{"formula": "+1.5% strained Si surface made up of Cl-Si-Si-Br dimers", "xc": "DFT-PBE", "strain plus steric repulsion energy [eV per dimer]": 0.08, "ionisation energy [eV]": 5.48}
{"formula": "Ca1 Hf11 N16 Rb2", "sg": "P2/m", "xc": "hybrid DFT (HSE06)", "calculated minimum vertical gap between the valence and conduction bands [eV]": 0.91}
{"formula": "Si3 Y1 Zr4", "sg": "Amm2", "case": "non-spin-polarized", "xc": "DFT (r2SCAN)", "calculated density [g/cm3]": 5.53, "cohesive energy of the solid [eV/atom]": 5.93, "DOS at EF [per eV per atom]": 0.456}
{"formula": "Hg1 O7 S1 Se1", "sg": "P2_1", "xc": "DFT (r2SCAN)", "calculated energy gap [eV]": 2.6}
{"formula": "In2 O6 Te1", "sg": "P4_2/mnm", "xc": "HSE06+D3", "ΔHf [eV/atom]": -1.5}
{"formula": "Br4 K2 Sr1", "sg": "I-42d", "xc": "DFT (r2SCAN)", "ΔHf [eV/atom]": -2.2}
{"formula": "Al1 Li1 Mg2 Se4", "sg": "Pc", "xc": "DFT (r2SCAN)", "total magnetic moment per atom [μ_B/atom]": 0.0}
{"formula": "Bi1 F1 Sr2", "sg": "P2_1/c", "xc": "DFT (r2SCAN)", "calculated energy gap [eV]": 1.3}
{"formula": "Hf1 O4 Pb1(1 1 0) surface", "sg": "P2/c", "xc": "r2SCAN+rVV10", "surface energy per unit area [J/m2]": 1.4}
{"formula": "Al1 Li1 O8 W2", "sg": "C2/c", "xc": "DFT (r2SCAN)", "total magnetic moment per atom [μ_B/atom]": 0.0}
{"formula": "Ba1 H1 N1(0 0 1) surface", "sg": "Cmcm", "xc": "r2SCAN+rVV10", "ionisation energy [eV]": 2.0}
{"formula": "antiperovskite Ni3CdN(1 0 0) surface", "case": "non-spin-polarized", "xc": "r2SCAN+rVV10", "surface energy per unit area [J/m2]": 1.8}
{"formula": "In1 Ni1 Sn1(01-12) surface", "sg": "R-3m", "xc": "PET-MAD", "H2 dissociation final-state energy EFS (adjacent fragments, ML potential energies and geometries) [eV]": -0.05}
{"formula": "CsBa2Au5Sn", "sg": "P3m1", "case": "(0001) surface", "xc": "DFT-PBE", "surface energy per unit area [J/m2]": 0.2}
{"formula": "C4 Lu1 Nd1 Ni2", "sg": "Amm2", "xc": "DFT (r2SCAN)", "calculated density [g/cm3]": 8.16, "energy above the convex hull of competing phases [meV atom⁻¹]": -7, "DOS at EF [per eV per atom]": 0.23}
{"formula": "SnSe doped to 10^20.4 cm⁻³ with sodium and grown at 700 °C with the anion chemical potential a fraction 1 of the way from the anion-poor to the anion-rich limit", "xc": "HSE (33% exact exchange) defect energies in mass action", "log10 of the p-type carrier density in 1/cm³": 20.39, "log₁₀(compensating charge density/cm⁻³)": 18.4, "log₁₀ of the solubility C_sol in cm⁻³": 20.11, "supersaturation (μ − μ_sat) [eV]": 0.135}